Q: What does r2SCAN give for hexagonal Ga6Ti [P63/mmc, no. 194]?
A: The ΔH_f is -0.23 eV per atom.

Q: What does r2SCAN give for rhombohedral UPrN2 [R-3m, no. 166]?
A: The ΔH_f is -1.58 eV per atom.

Task: estimate the r2SCAN result for CuPt-ordered Ga2AsP [R3m, no. 160].
Answer: ΔH_f -0.48 eV per atom

Task: estimate the r²SCAN+rVV10 result for orthorhombic IrSbS [Pca21, no. 29].
Answer: ΔH_f -0.60 eV per atom

Task: estimate the r2SCAN result for FeB-type HfSi [Pnma].
Answer: ΔH_f -0.86 eV per atom
As measured, HfSi (Pnma) has a formation enthalpy of -142 kJ/mol, or -0.737 eV/atom (298 K).

Q: What does rev-vdW-DF2 give for trigonal MgTe2 [P-3m1, no. 164] (non-spin-polarized)?
A: The ΔH_f is -0.33 eV per atom.

Q: What does HSE06 give for Cs2AsTe3 [P21/c]?
A: The ΔH_f is -0.71 eV per atom.

Task: estimate the PBEsol result for CuZrTiS4 [Imma].
Answer: ΔH_f -1.30 eV per atom

Q: What does r²SCAN+rVV10 give for RbSrBr3 [Imma]?
A: The ΔH_f is -2.23 eV per atom.

Q: What does r2SCAN give for NiRhAs [P4/nmm]?
A: The ΔH_f is -0.43 eV per atom.

Q: What does r2SCAN give for Ti2NbZn [F-43m]?
A: The ΔH_f is 0.04 eV per atom.

Task: estimate the r2SCAN result for hexagonal Cu19La5P12 [P-62m, no. 189].
Answer: ΔH_f -0.61 eV per atom

Task: estimate the r2SCAN result for orthorhombic Nb5B6 [Cmmm, no. 65].
Answer: ΔH_f -0.84 eV per atom

Q: What does r²SCAN+U give for monoclinic CoMgO2 [P21/m, no. 11]?
A: The ΔH_f is -2.14 eV per atom.

Q: What does r2SCAN give for Hf4C3O [Cmmm]?
A: The ΔH_f is -1.54 eV per atom.

Q: What does HSE06 give for PdAs2 [C2/c]?
A: The ΔH_f is -0.42 eV per atom.

Task: estimate the r2SCAN result for hilgardite-1A (Ca2B5O9Cl·H2O).
Answer: ΔH_f -2.58 eV per atom

Task: estimate the r2SCAN result for SrMn7O12 [Im-3].
Answer: ΔH_f -2.23 eV per atom

Q: What does r2SCAN give for face-centered cubic Pb?
A: The ΔH_f is 0.00 eV per atom.

Task: estimate the r2SCAN result for LaZnIn [P63/mmc].
Answer: ΔH_f -0.56 eV per atom

Q: What does r2SCAN give for tetragonal Zn2KRb2F7 [I4/mmm, no. 139]?
A: The ΔH_f is -2.85 eV per atom.

Q: What does r2SCAN give for CsCl-type RuSi [Pm-3m, no. 221]?
A: The ΔH_f is -0.65 eV per atom.
Experimentally, RuSi (phase not stated) has a formation enthalpy of -84.098 kJ/mol.

Task: estimate the r²SCAN+U result for tetragonal V2GaO4 [I41/amd, no. 141].
Answer: ΔH_f -2.37 eV per atom

Task: estimate the HSE06 result for Ag2CdGeSeS3 [Cm].
Answer: ΔH_f -0.43 eV per atom

Q: What does r2SCAN give for tetragonal NbTa4GeB2 [I4/mcm, no. 140]?
A: The ΔH_f is -0.66 eV per atom.

Q: What does r2SCAN give for rhombohedral Sr7HfB6O18 [R-3, no. 148] (non-spin-polarized)?
A: The ΔH_f is -3.13 eV per atom.

Q: What does r²SCAN+rVV10 give for monoclinic VTe2 [C2/m, no. 12]?
A: The ΔH_f is -0.45 eV per atom.

Task: estimate the r²SCAN+U result for orthorhombic CoDy3O6 [Cmc21, no. 36].
Answer: ΔH_f -3.29 eV per atom

Q: What does r2SCAN give for Sr3GeBr2 [Immm]?
A: The ΔH_f is -1.55 eV per atom.

Task: estimate the r2SCAN result for orthorhombic NaSb3O4I2 [Amm2, no. 38].
Answer: ΔH_f -1.25 eV per atom

Task: estimate the r2SCAN result for rhombohedral PtBaH6 [R-3m, no. 166].
Answer: ΔH_f -0.55 eV per atom

Q: What does HSE06 give for LiCrVO4 [Imma]?
A: The ΔH_f is -2.47 eV per atom.